DFT results

formula & symmetry & case & measured & theory & remark & result \\
\hline
ordered Sn$_{0.25}$Ge$_{0.75}$O$_2$ & C2 & Ga$_{Ge}$ defect (site 2 of 2), on 1 of 6 sublattice sites & - & r2SCAN meta-GGA & - & net spin moment of the cell 1 μB; largest spin moment on one atom 0.211 μB \\
Ca$_3$N & P6$_3$/mcm & neutral V$_{N}$ defect, 24-site supercell, μ_Ca at the Ca-rich limit & - & SOGGA & doubtful: it includes the strain energy of another functional's geometry & defect formation energy 0.16 eV \\
Ti$_6$Al$_2$PN & C2/m & - & - & DFT (PBEsol) & - & energy of formation -0.84 eV/atom \\
NbRuSi & P$\bar{6}$2m & - & - & rSCAN & doubtful: it includes the strain energy of another functional's geometry & energy of formation -0.68 eV/atom \\
La3Pt9ZnB2 & P-3m1 & P substituting for B, 1 in 4 & - & DFT-LDA & - & density of states within about 0.4 eV of the Fermi level 0.302 states/eV per atom \\
HfNbSn$_2$S$_8$ & P3m1 & Br$_{S}$ defect (site 7 of 8), on 1 of 24 sublattice sites & - & rVV10 & doubtful: the cells may differ in a second way, such as a distortion that only some of them made, so their differences needn't come from the stated change & density of states within about 0.4 eV of the Fermi level 0.318 states/eV per atom \\
Sc3SiSe2 & Immm & - & - & MS-PBEl & - & density of states within about 0.2 eV of the Fermi level 0.310 states/eV per atom \\
InClBr2 & C2 & sheet, 2 layers & - & HSE06+D3 & - & electron affinity 4.00 eV \\
corundum-type V$_2$O$_3$ & R$\bar{3}$c & - & ordered moment = 1.2 μB (for V) & MS2 & - & density of states within about 0.4 eV of the Fermi level 0.272 states/eV per atom; spin polarisation near the Fermi level 97.42 %; largest spin moment on one atom 1.864 μB \\
HfTi5In6 & Immm & neutral In vacancy (next to 2 Hf, 4 In and 6 Ti), 36-atom cell, from the pure elements & - & r2SCAN meta-GGA & - & defect formation energy 2.40 eV \\
SrPdNiAl$_5$ (100) surface & Imm2 & film thickness 10.1 Å & - & r2SCAN+rVV10 & - & work function 4.06 eV \\
Ba$_2$Au$_4$AlGe$_3$ & P$\bar{4}$m2 & - & - & vdW-DF3-opt2 & - & density of states within about 0.4 eV of the Fermi level 0.455 states/eV per atom \\
Sc3IrGa5 & P-62m & (10-10) surface, 22.8 Å film & - & HSE06 hybrid DFT & - & density of states within about 0.2 eV of the Fermi level 0.324 states/eV per atom \\
Sr$_2$Pd$_3$AsP$_2$ & Immm & neutral Sr$_{Pd}$ defect (site 1 of 4), supercell size: 32 atoms, reference: pure elements & - & r2SCAN meta-GGA & - & defect formation energy 0.91 eV \\
NaBaAgSnSe$_4$ & I$\bar{4}$ & - & - & DFT (PBEsol) & - & lowest optical phonon at the zone centre (negative if imaginary) 31.15 cm⁻¹ \\
Ru$_2$PtNi (11$\bar{2}$0) surface & R3m & film thickness 8.0 Å & - & DFT (PBEsol) & - & density of states within about 0.2 eV of the Fermi level 1.467 states/eV per atom \\
Sr$_3$Fe$_2$O$_4$Cl$_2$ & I4/mmm & - & - & PBEsol+DMFT & - & largest lasting moment of a d shell in the paramagnet 3.812 μB; largest instantaneous moment of a d shell 3.850 μB \\
AgTaO$_3$ (100) surface & P4/mbm & film thickness 5.5 Å & - & DFT-LDA & - & ionization energy 6.41 eV \\
LaTlSeTe (11$\bar{2}$0) surface & R3m & film thickness 11.2 Å & - & HSE12s+SOC & - & ionization energy 4.45 eV \\
IrGe$_4$ & P3$_1$21 & As$_{Ge}$ defect (site 2 of 3), on 1 of 24 sublattice sites & - & r2SCAN meta-GGA & - & substitution energy -0.21 eV \\
stannite Cu2CdSiTe4 & I-42m & Se substituting for Cu, 1 in 8 & - & HSE06 hybrid DFT & - & theoretical gap between filled and empty levels 0.546 eV; net spin moment of the cell 1 μB; largest spin moment on one atom 0.298 μB \\
Mn$_3$Rh$_2$Pt & P$\bar{3}$m1 & - & - & PET-OMat-S (machine-learned potential) & - & shear modulus (Hill average) 83.19 GPa; Young's modulus (Hill average) 210.9 GPa; elastic constant C11 269.4 GPa; elastic constant C12 97.65 GPa; elastic constant C13 86.99 GPa; elastic constant C33 281.5 GPa \\
MgCN$_2$ (10$\bar{1}$0) surface & R$\bar{3}$m & film thickness 7.5 Å & - & SCAN+rVV10 & - & theoretical band gap 0.15 eV \\
rhombohedral NaN$_3$ (11$\bar{2}$0) surface & - & film thickness 10.9 Å & - & HSE06 hybrid DFT & - & theoretical smallest direct gap 5.240 eV \\
Sc2Ga2GeO8 & C2/m & neutral O vacancy (next to 3 Ga and 1 Sc), 26-atom cell & - & HSE06 hybrid DFT & - & theoretical widest gap near the Fermi level 3.236 eV; theoretical gap between filled and empty levels 3.236 eV \\
ZrCu$_5$ & P6/mmm & - & - & TM & - & density of states within about 0.4 eV of the Fermi level 0.705 states/eV per atom \\
ordered Hf$_{0.5}$Zr$_{0.5}$S$_2$ & - & neutral V$_{Zr}$ defect in a sheet, supercell size: 24 atoms, reference: pure elements & - & DFT (PBEsol) & - & defect formation energy 7.31 eV \\
Y3Mn2Ge7 & P2/m & neutral Mn vacancy, 24-atom cell, from the pure elements & - & DFT (PBEsol) & - & defect formation energy 0.73 eV \\
RbKAuSb & Ama2 & neutral H interstitial, 32-atom cell & - & DFT-LDA & doubtful & net spin moment of the cell 0.269 μB; largest spin moment on one atom 0.021 μB \\
Ti$_3$Au$_4$ (100) surface & I4/mmm & film thickness 6.7 Å & - & r2SCAN meta-GGA & doubtful & net moment 0.30 μB/atom \\
ordered In$_{0.4}$Ga$_{0.6}$P$_{0.2}$As$_{0.8}$ & Imm2 & - & - & DFT (PBEsol) & - & bulk modulus 65 GPa \\
BeZnSe2 & Pmn21 & (100) surface, 9.5 Å film & - & HSEsol & - & theoretical band gap 3.25 eV \\